compound	space group	theory	Sc 3d orbital occupancy per atom	occupied Sc 3d band centre relative to E_F [eV]	Hf 5d orbital occupancy per atom	occupied Hf 5d band centre relative to E_F [eV]	Ni 3d orbital occupancy per atom	occupied Ni 3d band centre relative to E_F [eV]
ScHfNi10	Pmmm	r2SCAN	1.8	-2.47	3.0	-3.03	8.8	-2.15